Relaxed structures from a DFT study of the reaction InCH3(g) → InCH3* (adsorption of a growth species) on clean Si(111)-2×2 with adatoms

They can include metastable forms and reference structures, such as a clean host or a free molecule. Learned potentials proposed many of the starting structures, and made any amorphous part.

A slab (CH15InSi99), relaxed in r2SCAN+rVV10 with the first 36 atoms held:
116
Lattice="13.3149 0 0 6.6575 11.5311 0 0 0 30" pbc="T T F"
H 0 0 6
H 6.657 0 6
H 3.329 1.922 6
H 9.986 1.922 6
H 6.658 3.844 6
H 13.315 3.844 6
H 3.329 5.766 6
H 9.986 5.766 6
H 6.657 7.687 6
H 13.315 7.687 6
H 9.986 9.609 6
H 16.644 9.609 6
Si 0 0 7.49
Si 6.657 0 7.49
Si 3.329 1.922 7.49
Si 9.986 1.922 7.49
Si 6.658 3.844 7.49
Si 13.315 3.844 7.49
Si 3.329 5.766 7.49
Si 9.986 5.766 7.49
Si 6.657 7.687 7.49
Si 13.315 7.687 7.49
Si 9.986 9.609 7.49
Si 16.644 9.609 7.49
Si 2.219 0 8.275
Si 8.877 0 8.275
Si 5.548 1.922 8.275
Si 12.205 1.922 8.275
Si 2.219 3.844 8.275
Si 8.877 3.844 8.275
Si 5.548 5.766 8.275
Si 12.205 5.766 8.275
Si 8.877 7.687 8.275
Si 15.534 7.687 8.275
Si 5.548 9.609 8.275
Si 12.205 9.609 8.275
Si 8.865 0.003 10.638
Si 5.535 1.934 10.6
Si 12.215 1.928 10.623
Si 2.226 3.844 10.64
Si 8.854 3.849 10.627
Si 5.561 5.762 10.645
Si 12.218 5.766 10.594
Si 8.877 7.673 10.641
Si 15.535 7.695 10.634
Si 5.539 9.591 10.596
Si 12.213 9.603 10.633
Si 8.877 11.528 10.625
Si 4.452 0.013 11.385
Si 1.119 1.915 11.426
Si 7.728 1.929 11.411
Si 4.448 3.84 11.438
Si 11.084 3.867 11.355
Si 14.419 5.773 11.408
Si 4.443 7.684 11.421
Si 11.112 7.66 11.403
Si 7.743 9.604 11.38
Si 17.768 11.519 11.359
Si 7.775 5.761 11.483
Si 14.423 9.61 11.451
Si 4.482 0.06 13.734
Si 11.093 3.918 13.691
Si 7.696 9.608 13.727
Si 17.805 11.49 13.695
Si 1.125 1.903 13.784
Si 7.674 1.941 13.775
Si 4.465 3.819 13.808
Si 14.387 5.777 13.762
Si 11.145 7.621 13.763
Si 4.464 7.72 13.78
Si 14.427 9.62 13.822
Si 7.786 5.761 13.875
Si 9.981 1.927 14.157
Si 9.988 9.611 14.172
Si 16.636 5.774 14.426
Si 13.283 3.819 14.488
Si 0.008 0.006 14.62
Si 3.329 1.909 14.629
Si 6.67 7.688 14.635
Si 16.658 9.642 14.568
Si 6.652 3.87 14.728
Si 10.011 5.763 14.708
Si 13.336 7.7 14.658
Si 13.315 11.525 14.662
Si 9.895 1.905 16.434
Si 9.972 9.51 16.448
Si 16.531 5.604 16.738
Si 13.188 3.812 16.82
Si 16.815 9.666 16.92
Si 3.449 1.803 17.014
Si 6.586 7.792 17.014
Si 6.571 11.367 17.019
Si 6.548 0.109 17.071
Si 13.307 7.605 17.062
Si 6.559 3.745 17.159
Si 10.175 5.717 17.152
Si 8.896 0.068 17.536
Si 12.04 1.857 17.512
Si 8.911 11.357 17.54
Si 15.396 3.647 17.581
Si 8.926 3.716 17.626
Si 8.928 7.723 17.6
Si 15.637 7.741 17.589
Si 12.063 9.586 17.584
Si 5.41 5.822 17.689
Si 12.407 5.656 18.048
Si 18.839 9.583 18.118
Si 5.496 1.899 18.19
Si 9.998 1.859 18.838
Si 9.954 9.588 18.854
Si 16.818 6.422 19.137
In 14.786 4.724 19.854
H 13.358 3.754 21.942
C 14.192 4.452 21.906
H 13.888 5.41 22.324
H 15.034 4.054 22.47

A slab (CH15InSi99), relaxed in r2SCAN+rVV10 with the first 36 atoms held:
116
Lattice="13.3149 0 0 6.6575 11.5311 0 0 0 30" pbc="T T F"
H 0 0 6
H 6.657 0 6
H 3.329 1.922 6
H 9.986 1.922 6
H 6.658 3.844 6
H 13.315 3.844 6
H 3.329 5.766 6
H 9.986 5.766 6
H 6.657 7.687 6
H 13.315 7.687 6
H 9.986 9.609 6
H 16.644 9.609 6
Si 0 0 7.49
Si 6.657 0 7.49
Si 3.329 1.922 7.49
Si 9.986 1.922 7.49
Si 6.658 3.844 7.49
Si 13.315 3.844 7.49
Si 3.329 5.766 7.49
Si 9.986 5.766 7.49
Si 6.657 7.687 7.49
Si 13.315 7.687 7.49
Si 9.986 9.609 7.49
Si 16.644 9.609 7.49
Si 2.219 0 8.275
Si 8.877 0 8.275
Si 5.548 1.922 8.275
Si 12.205 1.922 8.275
Si 2.219 3.844 8.275
Si 8.877 3.844 8.275
Si 5.548 5.766 8.275
Si 12.205 5.766 8.275
Si 8.877 7.687 8.275
Si 15.534 7.687 8.275
Si 5.548 9.609 8.275
Si 12.205 9.609 8.275
Si 2.21 0.004 10.633
Si 8.873 0.006 10.639
Si 5.565 1.917 10.6
Si 12.211 1.927 10.634
Si 2.227 3.835 10.638
Si 8.866 3.854 10.645
Si 5.564 5.749 10.626
Si 12.194 5.748 10.596
Si 8.864 7.68 10.641
Si 15.534 7.7 10.623
Si 12.202 9.608 10.625
Si 18.857 9.62 10.594
Si 4.443 0.019 11.385
Si 11.105 -0.001 11.407
Si 7.759 1.929 11.438
Si 4.463 3.813 11.411
Si 11.09 3.846 11.421
Si 14.406 5.773 11.359
Si 4.464 7.688 11.354
Si 11.103 7.664 11.38
Si 7.736 9.609 11.403
Si 14.413 9.614 11.425
Si 1.111 1.921 11.45
Si 7.759 5.77 11.483
Si 4.469 0.068 13.735
Si 14.363 5.79 13.695
Si 11.13 7.625 13.727
Si 4.504 7.723 13.69
Si 1.117 1.93 13.821
Si 7.732 1.934 13.809
Si 4.5 3.773 13.775
Si 11.111 3.883 13.78
Si 7.686 9.619 13.763
Si 14.399 9.614 13.783
Si 17.782 11.505 13.761
Si 7.752 5.78 13.875
Si 3.336 5.763 14.157
Si 9.987 9.611 14.172
Si 9.998 1.92 14.427
Si 16.637 9.57 14.484
Si 13.336 3.873 14.568
Si 9.98 5.776 14.635
Si 13.316 7.698 14.62
Si 13.304 11.525 14.631
Si 13.315 0.025 14.656
Si 3.323 1.919 14.663
Si 6.682 3.852 14.73
Si 6.643 7.709 14.707
Si 3.354 5.678 16.434
Si 9.901 9.55 16.448
Si 9.896 1.742 16.74
Si 16.675 9.482 16.814
Si 13.276 4.021 16.92
Si 6.493 0.045 17.016
Si 10.111 5.756 17.014
Si 13.212 7.533 17.018
Si 3.477 1.882 17.073
Si 19.903 11.487 17.059
Si 6.617 3.711 17.16
Si 6.519 7.826 17.151
Si 2.266 3.894 17.538
Si 15.557 7.513 17.511
Si 12.034 9.553 17.54
Si 12.197 2.039 17.589
Si 5.409 5.745 17.627
Si 8.88 7.75 17.6
Si 15.432 11.308 17.582
Si 8.925 11.397 17.585
Si 8.992 3.752 17.69
Si 18.663 9.732 18.04
Si 12.194 5.734 18.118
Si 5.552 1.866 18.194
Si 16.581 5.747 18.839
Si 9.982 9.571 18.855
Si 10.461 2.393 19.135
In 16.695 11.298 19.843
H 16.795 9.591 21.947
C 16.776 10.678 21.904
H 15.896 11.056 22.423
H 17.675 11.08 22.367

A slab (CH15InSi99), relaxed in r2SCAN+rVV10 with the first 36 atoms held:
116
Lattice="13.3149 0 0 6.6575 11.5311 0 0 0 30" pbc="T T F"
H 0 0 6
H 6.657 0 6
H 3.329 1.922 6
H 9.986 1.922 6
H 6.658 3.844 6
H 13.315 3.844 6
H 3.329 5.766 6
H 9.986 5.766 6
H 6.657 7.687 6
H 13.315 7.687 6
H 9.986 9.609 6
H 16.644 9.609 6
Si 0 0 7.49
Si 6.657 0 7.49
Si 3.329 1.922 7.49
Si 9.986 1.922 7.49
Si 6.658 3.844 7.49
Si 13.315 3.844 7.49
Si 3.329 5.766 7.49
Si 9.986 5.766 7.49
Si 6.657 7.687 7.49
Si 13.315 7.687 7.49
Si 9.986 9.609 7.49
Si 16.644 9.609 7.49
Si 2.219 0 8.275
Si 8.877 0 8.275
Si 5.548 1.922 8.275
Si 12.205 1.922 8.275
Si 2.219 3.844 8.275
Si 8.877 3.844 8.275
Si 5.548 5.766 8.275
Si 12.205 5.766 8.275
Si 8.877 7.687 8.275
Si 15.534 7.687 8.275
Si 5.548 9.609 8.275
Si 12.205 9.609 8.275
Si 2.209 0.006 10.623
Si 5.569 1.923 10.596
Si 12.201 1.928 10.639
Si 2.222 3.846 10.625
Si 8.873 3.858 10.645
Si 12.201 5.748 10.6
Si 5.56 5.773 10.641
Si 8.883 7.666 10.627
Si 15.535 7.697 10.633
Si 12.209 9.598 10.638
Si 18.856 9.62 10.594
Si 15.527 11.528 10.634
Si 4.441 0.02 11.359
Si 7.768 1.928 11.422
Si 14.426 1.934 11.425
Si 4.455 3.826 11.38
Si 11.094 3.854 11.438
Si 14.406 5.771 11.385
Si 4.454 7.715 11.403
Si 11.109 7.65 11.411
Si 7.753 9.588 11.354
Si 17.75 11.523 11.408
Si 7.767 5.774 11.483
Si 14.425 9.607 11.451
Si 4.447 0.066 13.695
Si 4.475 3.783 13.727
Si 14.35 5.774 13.734
Si 7.704 9.571 13.691
Si 7.726 1.928 13.781
Si 14.433 1.945 13.784
Si 11.103 3.88 13.808
Si 11.126 7.598 13.775
Si 17.786 7.764 13.763
Si 14.414 9.607 13.822
Si 17.762 11.494 13.762
Si 7.762 5.785 13.875
Si 16.641 5.767 14.172
Si 9.985 9.602 14.157
Si 9.982 1.911 14.427
Si 6.695 11.517 14.488
Si 3.319 1.926 14.62
Si 6.651 3.855 14.635
Si 13.326 3.851 14.629
Si 13.279 11.528 14.567
Si 9.966 5.749 14.729
Si 6.647 7.71 14.707
Si 13.32 7.691 14.662
Si 16.623 9.622 14.658
Si 3.421 5.81 16.448
Si 10.047 9.544 16.434
Si 10.184 1.909 16.74
Si 6.749 11.439 16.819
Si 6.523 0.122 16.919
Si 3.513 1.933 17.019
Si 6.602 3.732 17.013
Si 13.358 4.009 17.014
Si 13.275 7.54 17.072
Si 16.719 9.648 17.062
Si 10.121 5.733 17.159
Si 6.606 7.877 17.15
Si 2.353 3.964 17.54
Si 12.137 9.594 17.537
Si 9.015 11.424 17.512
Si 8.778 0.065 17.589
Si 12.446 1.901 17.582
Si 5.491 5.795 17.599
Si 15.625 7.58 17.585
Si 8.963 7.797 17.626
Si 8.896 3.699 17.689
Si 18.858 9.84 18.047
Si 5.582 1.916 18.118
Si 12.252 5.734 18.191
Si 10.033 9.654 18.839
Si 3.363 5.751 18.854
Si 9.331 1.748 19.135
In 11.818 0.836 19.855
C 12.322 0.456 21.915
H 13.405 0.428 22.018
H 18.559 11.027 22.21
H 11.91 1.247 22.539

A slab (CH15InSi99), relaxed in r2SCAN+rVV10 with the first 36 atoms held:
116
Lattice="13.3149 0 0 6.6575 11.5311 0 0 0 30" pbc="T T F"
H 0 0 6
H 6.657 0 6
H 3.329 1.922 6
H 9.986 1.922 6
H 6.658 3.844 6
H 13.315 3.844 6
H 3.329 5.766 6
H 9.986 5.766 6
H 6.657 7.687 6
H 13.315 7.687 6
H 9.986 9.609 6
H 16.644 9.609 6
Si 0 0 7.49
Si 6.657 0 7.49
Si 3.329 1.922 7.49
Si 9.986 1.922 7.49
Si 6.658 3.844 7.49
Si 13.315 3.844 7.49
Si 3.329 5.766 7.49
Si 9.986 5.766 7.49
Si 6.657 7.687 7.49
Si 13.315 7.687 7.49
Si 9.986 9.609 7.49
Si 16.644 9.609 7.49
Si 2.219 0 8.275
Si 8.877 0 8.275
Si 5.548 1.922 8.275
Si 12.205 1.922 8.275
Si 2.219 3.844 8.275
Si 8.877 3.844 8.275
Si 5.548 5.766 8.275
Si 12.205 5.766 8.275
Si 8.877 7.687 8.275
Si 15.534 7.687 8.275
Si 5.548 9.609 8.275
Si 12.205 9.609 8.275
Si 5.557 1.922 10.602
Si 12.208 1.917 10.631
Si 2.222 3.839 10.631
Si 8.85 3.848 10.624
Si 5.553 5.766 10.644
Si 12.205 5.766 10.585
Si 8.871 7.679 10.642
Si 15.543 7.713 10.624
Si 5.544 9.602 10.602
Si 12.215 9.61 10.642
Si 8.883 11.521 10.623
Si 15.531 11.527 10.645
Si 11.077 3.863 11.349
Si 14.418 5.791 11.348
Si 4.452 0.02 11.404
Si 1.121 1.903 11.41
Si 7.753 1.919 11.428
Si 4.451 3.823 11.405
Si 4.448 7.699 11.428
Si 11.108 7.666 11.398
Si 7.743 9.607 11.404
Si 17.764 11.51 11.406
Si 7.766 5.765 11.47
Si 14.425 9.61 11.47
Si 11.091 3.9 13.678
Si 14.379 5.799 13.677
Si 4.476 0.068 13.764
Si 1.132 1.883 13.759
Si 7.726 1.92 13.797
Si 4.479 3.77 13.762
Si 11.135 7.619 13.755
Si 4.461 7.724 13.796
Si 7.69 9.61 13.763
Si 17.796 11.46 13.763
Si 7.765 5.763 13.853
Si 14.428 9.61 13.853
Si 9.987 9.607 14.185
Si 10.025 1.913 14.275
Si 3.318 5.728 14.272
Si 13.321 3.836 14.364
Si 0.009 0.015 14.664
Si 3.311 1.922 14.665
Si 6.661 3.846 14.678
Si 9.988 5.755 14.655
Si 6.661 7.681 14.673
Si 13.323 7.68 14.656
Si 16.64 9.607 14.679
Si 13.319 11.525 14.674
Si 10 9.585 16.464
Si 10.038 1.948 16.56
Si 16.593 5.732 16.556
Si 13.296 3.879 16.663
Si 6.593 0.13 17.076
Si 3.434 1.922 17.078
Si 6.564 3.728 17.076
Si 10.058 5.731 17.066
Si 13.307 7.606 17.067
Si 6.576 7.808 17.076
Si 16.789 9.633 17.078
Si 6.606 11.439 17.077
Si 8.938 0.111 17.618
Si 8.891 3.731 17.638
Si 5.421 5.767 17.613
Si 15.623 7.617 17.636
Si 8.929 7.781 17.603
Si 12.098 9.61 17.603
Si 8.943 11.417 17.573
Si 12.24 1.998 17.731
Si 15.451 3.853 17.737
Si 12.28 5.632 17.828
Si 5.52 1.925 18.169
Si 18.874 9.635 18.169
Si 9.985 9.61 18.878
Si 9.956 1.945 18.988
Si 16.639 5.8 18.979
In 13.25 3.913 19.674
C 13.37 3.698 21.831
H 13.326 2.639 22.082
H 14.317 4.117 22.169
H 12.542 4.229 22.297

A slab (CH15InSi99), relaxed in r2SCAN+rVV10 with the first 36 atoms held:
116
Lattice="13.3149 0 0 6.6575 11.5311 0 0 0 30" pbc="T T F"
H 0 0 6
H 6.657 0 6
H 3.329 1.922 6
H 9.986 1.922 6
H 6.658 3.844 6
H 13.315 3.844 6
H 3.329 5.766 6
H 9.986 5.766 6
H 6.657 7.687 6
H 13.315 7.687 6
H 9.986 9.609 6
H 16.644 9.609 6
Si 0 0 7.49
Si 6.657 0 7.49
Si 3.329 1.922 7.49
Si 9.986 1.922 7.49
Si 6.658 3.844 7.49
Si 13.315 3.844 7.49
Si 3.329 5.766 7.49
Si 9.986 5.766 7.49
Si 6.657 7.687 7.49
Si 13.315 7.687 7.49
Si 9.986 9.609 7.49
Si 16.644 9.609 7.49
Si 2.219 0 8.275
Si 8.877 0 8.275
Si 5.548 1.922 8.275
Si 12.205 1.922 8.275
Si 2.219 3.844 8.275
Si 8.877 3.844 8.275
Si 5.548 5.766 8.275
Si 12.205 5.766 8.275
Si 8.877 7.687 8.275
Si 15.534 7.687 8.275
Si 5.548 9.609 8.275
Si 12.205 9.609 8.275
Si 5.556 1.922 10.602
Si 12.208 1.917 10.631
Si 2.222 3.839 10.631
Si 8.851 3.848 10.625
Si 5.553 5.767 10.644
Si 12.205 5.766 10.586
Si 8.871 7.68 10.642
Si 15.543 7.712 10.625
Si 5.543 9.602 10.602
Si 12.215 9.61 10.642
Si 8.883 11.521 10.623
Si 15.531 11.527 10.644
Si 4.452 0.021 11.404
Si 1.121 1.903 11.41
Si 7.752 1.92 11.428
Si 4.451 3.824 11.406
Si 11.078 3.863 11.351
Si 14.417 5.79 11.35
Si 4.447 7.699 11.428
Si 11.108 7.666 11.398
Si 7.742 9.608 11.403
Si 17.764 11.51 11.406
Si 7.765 5.766 11.469
Si 14.425 9.61 11.469
Si 11.091 3.9 13.682
Si 14.379 5.799 13.681
Si 4.476 0.069 13.763
Si 1.133 1.882 13.76
Si 7.723 1.922 13.795
Si 4.477 3.773 13.762
Si 11.134 7.621 13.755
Si 4.46 7.726 13.795
Si 7.689 9.611 13.762
Si 17.795 11.462 13.762
Si 7.763 5.764 13.851
Si 14.428 9.612 13.852
Si 9.986 9.609 14.185
Si 10.022 1.914 14.275
Si 3.318 5.731 14.274
Si 13.322 3.834 14.367
Si 0.008 0.015 14.664
Si 3.312 1.923 14.664
Si 6.66 3.847 14.678
Si 9.986 5.757 14.654
Si 6.661 7.682 14.672
Si 13.323 7.683 14.655
Si 16.639 9.609 14.678
Si 13.318 11.526 14.673
Si 9.997 9.591 16.464
Si 10.032 1.951 16.561
Si 16.595 5.739 16.56
Si 13.295 3.88 16.668
Si 6.591 0.134 17.075
Si 3.433 1.926 17.076
Si 6.562 3.733 17.076
Si 10.05 5.734 17.065
Si 13.31 7.616 17.066
Si 6.574 7.812 17.074
Si 16.787 9.637 17.077
Si 19.918 11.441 17.076
Si 8.935 0.114 17.62
Si 8.888 3.733 17.641
Si 5.419 5.771 17.618
Si 15.624 7.621 17.64
Si 8.926 7.787 17.603
Si 12.095 9.616 17.603
Si 8.939 11.423 17.573
Si 12.226 1.997 17.724
Si 15.458 3.864 17.728
Si 12.275 5.643 17.814
Si 5.519 1.929 18.168
Si 18.871 9.637 18.168
Si 9.982 9.615 18.876
Si 9.948 1.946 18.996
Si 16.641 5.809 18.994
In 13.236 3.947 19.659
C 13.389 3.664 21.803
H 13.342 2.599 22.022
H 14.342 4.069 22.14
H 12.569 4.185 22.294

A slab (CH15InSi99), relaxed in r2SCAN+rVV10 with the first 36 atoms held:
116
Lattice="13.3149 0 0 6.6575 11.5311 0 0 0 30" pbc="T T F"
H 0 0 6
H 6.657 0 6
H 3.329 1.922 6
H 9.986 1.922 6
H 6.658 3.844 6
H 13.315 3.844 6
H 3.329 5.766 6
H 9.986 5.766 6
H 6.657 7.687 6
H 13.315 7.687 6
H 9.986 9.609 6
H 16.644 9.609 6
Si 0 0 7.49
Si 6.657 0 7.49
Si 3.329 1.922 7.49
Si 9.986 1.922 7.49
Si 6.658 3.844 7.49
Si 13.315 3.844 7.49
Si 3.329 5.766 7.49
Si 9.986 5.766 7.49
Si 6.657 7.687 7.49
Si 13.315 7.687 7.49
Si 9.986 9.609 7.49
Si 16.644 9.609 7.49
Si 2.219 0 8.275
Si 8.877 0 8.275
Si 5.548 1.922 8.275
Si 12.205 1.922 8.275
Si 2.219 3.844 8.275
Si 8.877 3.844 8.275
Si 5.548 5.766 8.275
Si 12.205 5.766 8.275
Si 8.877 7.687 8.275
Si 15.534 7.687 8.275
Si 5.548 9.609 8.275
Si 12.205 9.609 8.275
Si 2.214 0.008 10.642
Si 8.871 0 10.631
Si 5.543 1.93 10.602
Si 12.222 1.943 10.624
Si 2.217 3.839 10.644
Si 8.874 3.849 10.644
Si 5.564 5.745 10.624
Si 12.201 5.759 10.602
Si 8.872 7.679 10.642
Si 15.528 7.687 10.631
Si 5.549 9.609 10.586
Si 12.194 9.609 10.623
Si 11.122 0.007 11.348
Si 4.464 7.68 11.349
Si 4.449 0.022 11.404
Si 7.743 1.922 11.404
Si 4.443 3.831 11.428
Si 11.101 3.858 11.427
Si 14.401 5.765 11.406
Si 11.106 7.665 11.404
Si 7.742 9.609 11.399
Si 14.402 9.609 11.412
Si 1.11 1.923 11.47
Si 7.767 5.765 11.47
Si 4.488 7.712 13.679
Si 17.804 11.509 13.678
Si 4.477 0.067 13.763
Si 7.683 1.92 13.76
Si 4.457 3.807 13.796
Si 11.115 3.883 13.796
Si 14.341 5.769 13.764
Si 11.135 7.621 13.764
Si 7.687 9.609 13.756
Si 14.379 9.611 13.762
Si 14.422 1.926 13.853
Si 7.763 5.763 13.852
Si 9.984 9.61 14.185
Si 9.959 1.895 14.271
Si 16.616 5.795 14.278
Si 16.634 9.611 14.367
Si 13.304 0.005 14.656
Si 3.321 1.922 14.673
Si 6.656 3.846 14.675
Si 13.314 3.841 14.679
Si 9.977 5.766 14.673
Si 6.646 7.684 14.657
Si 13.324 7.703 14.666
Si 13.322 11.519 14.667
Si 9.952 9.616 16.464
Si 9.973 1.866 16.556
Si 16.633 5.832 16.563
Si 16.682 9.612 16.666
Si 6.598 0.097 17.08
Si 3.473 1.935 17.074
Si 6.598 3.707 17.071
Si 13.259 3.984 17.078
Si 10.129 5.76 17.075
Si 13.258 7.601 17.079
Si 6.585 7.736 17.07
Si 19.9 11.485 17.068
Si 12.096 1.967 17.633
Si 8.937 3.739 17.617
Si 2.283 3.954 17.618
Si 5.438 5.723 17.64
Si 8.927 7.783 17.602
Si 12.07 9.613 17.575
Si 8.927 11.443 17.604
Si 15.58 7.765 17.742
Si 15.579 11.466 17.734
Si 18.705 9.611 17.838
Si 5.56 1.906 18.176
Si 12.219 5.791 18.171
Si 9.983 9.612 18.875
Si 10.017 1.939 18.978
Si 3.359 5.751 18.986
In 16.718 9.613 19.683
C 16.524 9.643 21.846
H 15.661 10.249 22.114
H 16.38 8.622 22.196
H 17.428 10.061 22.287

A slab (CH15InSi99), relaxed in r2SCAN+rVV10 with the first 36 atoms held:
116
Lattice="13.3149 0 0 6.6575 11.5311 0 0 0 30" pbc="T T F"
H 0 0 6
H 6.657 0 6
H 3.329 1.922 6
H 9.986 1.922 6
H 6.658 3.844 6
H 13.315 3.844 6
H 3.329 5.766 6
H 9.986 5.766 6
H 6.657 7.687 6
H 13.315 7.687 6
H 9.986 9.609 6
H 16.644 9.609 6
Si 0 0 7.49
Si 6.657 0 7.49
Si 3.329 1.922 7.49
Si 9.986 1.922 7.49
Si 6.658 3.844 7.49
Si 13.315 3.844 7.49
Si 3.329 5.766 7.49
Si 9.986 5.766 7.49
Si 6.657 7.687 7.49
Si 13.315 7.687 7.49
Si 9.986 9.609 7.49
Si 16.644 9.609 7.49
Si 2.219 0 8.275
Si 8.877 0 8.275
Si 5.548 1.922 8.275
Si 12.205 1.922 8.275
Si 2.219 3.844 8.275
Si 8.877 3.844 8.275
Si 5.548 5.766 8.275
Si 12.205 5.766 8.275
Si 8.877 7.687 8.275
Si 15.534 7.687 8.275
Si 5.548 9.609 8.275
Si 12.205 9.609 8.275
Si 2.215 0.009 10.641
Si 8.871 0.001 10.631
Si 5.545 1.929 10.601
Si 12.221 1.941 10.626
Si 2.218 3.839 10.644
Si 8.875 3.849 10.644
Si 5.564 5.747 10.626
Si 12.202 5.758 10.601
Si 8.872 7.679 10.641
Si 15.529 7.687 10.632
Si 5.549 9.609 10.587
Si 12.193 9.609 10.623
Si 4.449 0.023 11.402
Si 11.12 0.004 11.354
Si 7.743 1.923 11.406
Si 4.445 3.829 11.427
Si 11.102 3.858 11.427
Si 14.401 5.764 11.406
Si 4.463 7.684 11.353
Si 11.107 7.665 11.402
Si 7.743 9.609 11.398
Si 14.403 9.609 11.409
Si 1.111 1.923 11.468
Si 7.768 5.764 11.469
Si 4.488 7.71 13.686
Si 17.803 11.508 13.686
Si 4.478 0.068 13.761
Si 7.689 1.922 13.761
Si 4.463 3.804 13.793
Si 11.12 3.884 13.794
Si 14.347 5.767 13.761
Si 11.136 7.619 13.761
Si 7.693 9.61 13.755
Si 14.374 9.61 13.759
Si 14.426 1.929 13.85
Si 7.768 5.76 13.851
Si 9.989 9.609 14.185
Si 9.964 1.899 14.277
Si 16.622 5.788 14.276
Si 16.625 9.609 14.369
Si 13.311 0.006 14.651
Si 3.323 1.922 14.674
Si 6.661 3.847 14.679
Si 13.318 3.841 14.679
Si 9.98 5.766 14.674
Si 6.653 7.683 14.652
Si 13.324 7.7 14.663
Si 13.323 11.52 14.663
Si 9.97 9.614 16.465
Si 9.996 1.884 16.561
Si 16.653 5.814 16.56
Si 16.681 9.61 16.672
Si 6.61 0.097 17.073
Si 3.483 1.938 17.075
Si 6.614 3.709 17.076
Si 13.273 3.982 17.076
Si 10.14 5.756 17.075
Si 13.269 7.594 17.074
Si 6.608 7.716 17.065
Si 19.923 11.507 17.062
Si 12.104 1.972 17.65
Si 8.951 3.737 17.629
Si 2.295 3.956 17.627
Si 8.948 7.782 17.605
Si 12.088 9.611 17.573
Si 8.947 11.443 17.605
Si 5.444 5.719 17.651
Si 15.597 7.722 17.713
Si 15.597 11.501 17.707
Si 18.738 9.612 17.781
Si 5.573 1.905 18.171
Si 12.23 5.786 18.169
Si 10 9.611 18.879
Si 10.033 1.945 19.02
Si 3.372 5.748 19.017
In 16.834 9.64 19.629
C 16.275 9.638 21.72
H 15.37 10.231 21.837
H 16.09 8.609 22.025
H 17.085 10.064 22.309

A slab (CH15InSi99), relaxed in r2SCAN+rVV10 with the first 36 atoms held:
116
Lattice="13.3149 0 0 6.6575 11.5311 0 0 0 30" pbc="T T F"
H 0 0 6
H 6.657 0 6
H 3.329 1.922 6
H 9.986 1.922 6
H 6.658 3.844 6
H 13.315 3.844 6
H 3.329 5.766 6
H 9.986 5.766 6
H 6.657 7.687 6
H 13.315 7.687 6
H 9.986 9.609 6
H 16.644 9.609 6
Si 0 0 7.49
Si 6.657 0 7.49
Si 3.329 1.922 7.49
Si 9.986 1.922 7.49
Si 6.658 3.844 7.49
Si 13.315 3.844 7.49
Si 3.329 5.766 7.49
Si 9.986 5.766 7.49
Si 6.657 7.687 7.49
Si 13.315 7.687 7.49
Si 9.986 9.609 7.49
Si 16.644 9.609 7.49
Si 2.219 0 8.275
Si 8.877 0 8.275
Si 5.548 1.922 8.275
Si 12.205 1.922 8.275
Si 2.219 3.844 8.275
Si 8.877 3.844 8.275
Si 5.548 5.766 8.275
Si 12.205 5.766 8.275
Si 8.877 7.687 8.275
Si 15.534 7.687 8.275
Si 5.548 9.609 8.275
Si 12.205 9.609 8.275
Si 2.219 0.014 10.633
Si 5.544 1.914 10.596
Si 12.215 1.921 10.637
Si 8.875 3.846 10.634
Si 15.529 3.839 10.638
Si 5.551 5.764 10.633
Si 12.214 5.765 10.596
Si 8.876 7.684 10.633
Si 15.522 7.694 10.633
Si 12.212 9.611 10.638
Si 18.862 9.611 10.588
Si 15.53 11.522 10.637
Si 4.446 0.013 11.415
Si 7.744 1.918 11.393
Si 4.447 3.82 11.393
Si 11.111 3.862 11.393
Si 7.768 5.764 11.439
Si 14.41 5.765 11.415
Si 11.112 7.668 11.393
Si 17.753 7.709 11.376
Si 7.749 9.62 11.376
Si 17.764 11.513 11.396
Si 1.111 1.924 11.467
Si 14.422 9.61 11.467
Si 7.691 1.913 13.747
Si 4.477 3.764 13.745
Si 11.142 3.905 13.746
Si 11.145 7.613 13.744
Si 17.778 7.759 13.718
Si 7.692 9.624 13.718
Si 4.459 0.036 13.78
Si 1.11 1.925 13.848
Si 7.766 5.767 13.802
Si 14.382 5.766 13.779
Si 14.421 9.61 13.848
Si 17.79 11.468 13.752
Si 9.985 1.923 14.185
Si 3.374 5.761 14.225
Si 9.966 9.567 14.226
Si 6.665 3.849 14.622
Si 9.978 5.761 14.621
Si 6.651 7.698 14.566
Si 13.317 0.007 14.658
Si 3.322 1.913 14.673
Si 13.324 3.843 14.673
Si 13.326 7.689 14.672
Si 16.636 9.611 14.658
Si 13.31 11.523 14.673
Si 9.983 1.928 16.464
Si 16.609 5.776 16.498
Si 9.997 9.647 16.497
Si 6.574 7.833 16.922
Si 6.581 3.726 17.01
Si 10.127 5.773 17.009
Si 6.577 0.134 17.081
Si 3.47 1.932 17.077
Si 13.239 3.981 17.081
Si 13.236 7.571 17.076
Si 16.79 9.615 17.06
Si 19.895 11.408 17.059
Si 8.926 0.097 17.58
Si 12.097 1.928 17.58
Si 8.918 3.772 17.594
Si 15.586 3.947 17.594
Si 15.581 7.607 17.59
Si 12.091 9.616 17.594
Si 8.924 11.45 17.59
Si 5.553 5.8 17.693
Si 8.843 7.698 17.696
Si 5.555 1.954 18.178
Si 12.173 5.776 18.178
Si 5.567 9.577 18.151
Si 9.987 1.92 18.863
Si 3.362 5.783 18.892
Si 9.954 9.588 18.891
In 7.652 5.968 19.666
C 7.99 5.368 21.737
H 7.527 4.395 21.901
H 9.064 5.297 21.913
H 7.557 6.098 22.421
